At the RPBE//r2SCAN+rVV10 level, the reaction La* + 3 F* + 2 THF(g) → La vacancy + LaF3(THF)2(g) at a top La atom (originally bonded to 9 F) on LaF3(0001) (1.33 nm² cell) (remark: not checked against measurements) shows an overall reaction energy, normalised to the number of atoms removed of 1.91 eV.

According to rev-vdW-DF2//r2SCAN+rVV10, the reaction Al* + 3 F* + 2 Ga(NMe2)3(g) → AlF(NMe2)2(g) + 2 GaF(NMe2)2(g) at the added Al atom (originally bonded to 5 F) on α-AlF3(01-12) with one added AlF3 unit (1.92 nm² cell) (remark: r2SCAN+rVV10 missed its lab check on which materials etch) has an overall reaction energy, normalised to the number of atoms removed of 3.38 eV.